Calculated properties

## Mg₃Hg₂Se₅ (I4̄m2), Sb on the Se site (next to 4 Hg), 1 out of 25
DFT (r2SCAN) results
lattice constant a: 4.276 Å
lattice constant c: 30.36 Å
mean distance from the doped site to its 4 nearest neighbours: 2.703 Å
change in volume per atom: 0.696 %

## YScNb₂Ge₂ (P4mm)
DFT (r2SCAN) results
lattice constant a: 3.978 Å
lattice constant c: 7.644 Å

## Hf₃ZrNb₂N₆ (P6̄m2)
DFT (r2SCAN) results
lattice constant a: 3.083 Å
lattice constant c: 16.52 Å

## CsRbCd₂Sb₂ (P4mm)
DFT (r2SCAN) results
lattice constant a: 4.944 Å
lattice constant c: 8.854 Å
density: 5.269 g/cm³
mean distance to the nearest neighbour: 3.239 Å
mean distance from Sb to its 4 nearest neighbours: 2.988 Å

## BaPd₃Ga₄ (P4/mmm), Au on the Pd site (8-fold site), dopant: Au, 8.33%
DFT (r2SCAN) results
lattice constant a: 4.404 Å
lattice constant c: 8.316 Å
mean distance from the doped site to its 8 nearest neighbours: 2.655 Å
change in volume per atom: 0.839 %

## Ca₂Hf₃O₈ (C2/m)
DFT (r2SCAN) results
lattice constant a: 11.30 Å
lattice constant b: 6.432 Å
lattice constant c: 5.366 Å
density: 6.778 g/cm³
mean distance to the nearest neighbour: 2.099 Å
β of the conventional cell: 110.9 °

## GdVO4 (I41/a), Cl substituting for O, 1 in 16
DFT (PBEsol) results
lattice constant a: 5.133 Å
lattice constant c: 11.38 Å
mean distance from the doped site to its nearest neighbour: 2.345 Å
change in volume per atom: 4.268 %

## Sr₂IrPt₃Ga₄ (C222), In on the Ga site (site 3 of 3), 1 out of 12
DFT (r2SCAN) results
lattice constant a: 6.148 Å
lattice constant b: 6.158 Å
lattice constant c: 10.44 Å
mean distance from the doped site to its 5 nearest neighbours: 2.677 Å
change in volume per atom: 1.679 %

## LaS2 (Pnma), P substituting for S (site 2 of 3), 1 in 32
DFT (r2SCAN) results
lattice constant a: 8.160 Å
lattice constant b: 16.52 Å
lattice constant c: 4.140 Å
mean distance from the doped site to its nearest neighbour: 2.113 Å
change in volume per atom: -0.349 %

## Ba₄PdCuZn₂ (P6̄m2), Li on the Zn site (next to 3 Pd), 1 out of 8
DFT (r2SCAN) results
lattice constant a: 4.537 Å
lattice constant c: 17.15 Å
mean distance from the doped site to its 3 nearest neighbours: 2.695 Å
change in volume per atom: 0.457 %

## ZnCr₂GeO₆ (R3), Ga on the Ge site, 1 out of 4
DFT (r2SCAN) results
lattice constant a: 4.998 Å
lattice constant c: 13.53 Å
mean distance from the doped site to its 6 nearest neighbours: 1.999 Å
change in volume per atom: -0.234 %

## LiCuIn₂S₄ (I4̄), Ni on the Cu site, 1 out of 4
DFT (r2SCAN) results
lattice constant a: 5.622 Å
lattice constant c: 11.10 Å
mean distance from the doped site to its 4 nearest neighbours: 2.285 Å
change in volume per atom: 0.033 %

## Cu₂ZnAl₂ (P2/c), Mg on the Zn site, 1 out of 6
DFT (r2SCAN) results
lattice constant a: 4.102 Å
lattice constant b: 8.666 Å
lattice constant c: 5.798 Å
mean distance from the doped site to its 12 nearest neighbours: 2.755 Å
change in volume per atom: 1.279 %

## RhCoNiAl₃ (P3m1), In on the Al site (next to 6 Al, 3 Co, 2 Ni and 3 Rh), dopant: In, 11.1%
DFT (PBEsol) results
lattice constant a: 4.139 Å
lattice constant c: 5.072 Å
mean distance from the doped site to its 14 nearest neighbours: 2.749 Å
change in volume per atom: 3.260 %

## ZrSn4Se10 (P-3m1)
r2SCAN+D3(BJ) results
lattice constant a: 3.818 Å
lattice constant c: 31.07 Å

## Y₆GaTe₅ (C2/m)
DFT (r2SCAN) results
lattice constant a: 7.551 Å
lattice constant b: 13.01 Å
lattice constant c: 7.528 Å

## Ru₇Ni₃ (P6̄m2), Co on the Ru site (site 2 of 4), dopant: Co, 4.76%
DFT (r2SCAN) results
lattice constant a: 2.665 Å
lattice constant c: 20.66 Å
mean distance from the doped site to its 12 nearest neighbours: 2.631 Å
change in volume per atom: -0.697 %

## α-Zn₃V₂O₈, Fe on the vanadium site, 1 out of 4
hybrid DFT (HSE06) results
lattice constant a: 6.117 Å
lattice constant b: 11.56 Å
lattice constant c: 8.236 Å
mean distance from the doped site to its 4 nearest neighbours: 1.718 Å
change in volume per atom: 0.087 %

## ThSi2-type YSi₂, Gd on the Y site, 1 out of 10
DFT (PBEsol) results
lattice constant a: 3.926 Å
lattice constant c: 14.56 Å
mean distance from the doped site to its 12 nearest neighbours: 3.062 Å
change in volume per atom: 0.076 %

## TaW₂SnS₈, Cl on the S site (next to 3 W) in a sheet, 1 out of 32
DFT (r2SCAN) results
lattice constant a: 3.306 Å
lattice constant b: 11.69 Å
height between the outermost atoms: 3.209 Å
mean distance from the doped site to its 3 nearest neighbours: 2.482 Å
change in area per atom: -0.103 %

## Lu₂Si₂O₇ (C2/m), Ta on the Lu site, 1 out of 6
hybrid DFT (HSE06) results
lattice constant a: 6.738 Å
lattice constant b: 8.886 Å
lattice constant c: 4.689 Å
mean distance from the doped site to its 6 nearest neighbours: 2.160 Å
change in volume per atom: -1.122 %

## MgRuAs (P4/nmm)
DFT (r2SCAN) results
lattice constant a: 4.145 Å
lattice constant c: 5.927 Å

## RhZn₇ (Fm3̄m)
DFT (r2SCAN) results
lattice constant a: 7.598 Å

## NaFeO₂ (Pc), F on the O site (site 2 of 2), 1 out of 16
hybrid DFT (HSE06) results
lattice constant a: 5.800 Å
lattice constant b: 7.076 Å
lattice constant c: 5.425 Å
change in volume per atom: 2.023 %